Calculated properties

Ba4SbSe2Br [I4/mmm, No. 139] by r2SCAN+rVV10 (remark: doubtful: it includes the strain energy of another functional's geometry) -> energy of formation -2.11 eV/atom
WTiSi4 [P4/nmm, No. 129] by GGA-PBEsol -> energy of formation -0.48 eV/atom
PbCdSn2S4 [P2/m, No. 10] by MACE-MPA-0 (machine-learned potential) -> energy of formation -0.44 eV/atom
V3FeO6 [R3, No. 146] by GGA-PBEsol (remark: doubtful: it relaxed to a cell whose proportions differ from the given one's by over 8%) -> energy of formation -2.14 eV/atom
CsIBr2 [R-3m, No. 166] by PET-OMAD-S+D3(BJ) (machine-learned potential) -> energy of formation -1.35 eV/atom
Ag3TaS3Te [R3m, No. 160] by LDA+SOC (remark: doubtful: it includes the strain energy of another functional's geometry) -> energy of formation -0.40 eV/atom
In2GaAsSb2 [P-4m2, No. 115] by PET-MAD-S 1.6 (machine-learned potential) -> energy of formation -0.27 eV/atom
ZrMo4VN6 [R3, No. 146] by vdW-DF2 -> energy of formation -0.52 eV/atom
Hf4CoAg [P4/mmm, No. 123] by HSE -> energy of formation -0.22 eV/atom
ScPtRhZn [I-4m2, No. 119] by MACE-MPA-0 (machine-learned potential) -> energy of formation -0.88 eV/atom
Ti2NbAl3 [Cmmm, No. 65] by HSE -> energy of formation -0.45 eV/atom
Hf2NiGa3 [R-3m, No. 166] by GGA-PBEsol -> energy of formation -0.53 eV/atom